DFT results

Crystal	Space group	Case	Theory	Remark	Surface energy σ [J/m^2]
intermetallic Au5Ag4(100) surface	I4/mmm	13.0 Å film	r²SCAN+D4	-	1.37
gold indium antimonide Au6In3Sb2	P21/c	(001)-oriented surface, 9.8 Å film	HISS	doubtful: it includes the strain energy of another functional's geometry	0.39
PuRu2Si2	I4/mmm	(100) surface, 4.1 Å film	DFT-LDA	doubtful: it includes the strain energy of another functional's geometry	2.38
intermetallic AgCu6(010) surface	Immm	5.2 Å film	EAM (force field)	-	1.28
eta-AuSn4	Ccce	(010) surface, 17.6 Å film	HSE	doubtful: it includes the strain energy of another functional's geometry	0.44
lead telluride PbTe2	I4/mcm	(100)-oriented surface, 3.4 Å film	GGA-PBEsol	-	0.41
palladium indium germanide Pd7InGe2	I4/mmm	(100)-oriented surface, 8.0 Å film	GGA-PBEsol	-	1.47
RbAuSeS2(100) surface	C2/c	12.1 Å film	r²SCAN	doubtful: the cells may differ in a second way, such as a distortion that only some of them made, so their differences needn't come from the stated change	0.18
WMo2Cr	P4/mmm	(110) surface, 8.7 Å film	GGA-PBEsol	-	3.22
IrCu3	R-3m	(11-20) surface, 6.5 Å film	HSE	doubtful: it includes the strain energy of another functional's geometry	1.99
scandium zinc silicide Sc3Zn4Si2	P-62m	(10-10)-oriented surface, 16.7 Å film	PET-OMat-S (machine-learned potential)	-	1.49
intermetallic Ni2AuSn(101) surface	I4/mmm	8.8 Å film	GGA-PBEsol	-	1.19
SrCuGaSi2	I-4m2	(100) surface, 6.4 Å film	HSE	doubtful: it includes the strain energy of another functional's geometry	0.81
KNaTl2O2	Cm	(010) surface, 3.5 Å film	SOGGA	doubtful: it includes the strain energy of another functional's geometry	0.33
intermetallic CrIr3(001) surface	Pmmn	9.3 Å film	HSE	doubtful: it includes the strain energy of another functional's geometry	3.18
intermetallic Sr4Zn(101) surface	I4/m	7.5 Å film	WC	doubtful: it includes the strain energy of another functional's geometry	0.71
MoSi2-type OsAl2(001) surface	-	16.6 Å film	DFT-LDA	doubtful: it includes the strain energy of another functional's geometry	2.19
MoRu6Al5	Immm	(001) surface, 12.7 Å film	r²SCAN+D3(BJ)	-	2.86
PtB	I4/mmm	(100) surface, 9.5 Å film	HSE	doubtful: it includes the strain energy of another functional's geometry	2.14
B2 ScZn(110) surface	Pm-3m	9.3 Å film	DFT-LDA	-	1.57
MgPbSSe(11-20) surface	P-6m2	9.9 Å film	SevenNet-0 (machine-learned potential)	-	0.31
Ca4ZnO5	I4	(100) surface, 11.0 Å film	DFT-LDA	doubtful: it includes the strain energy of another functional's geometry	1.12
Co3Ni	Pmmn	(100) surface, 6.0 Å film	MACE-MPA-0 (machine-learned potential)	-	2.13
Ag2HgSnS3Te	Cm	(010) surface, 16.3 Å film	r²SCAN	-	0.27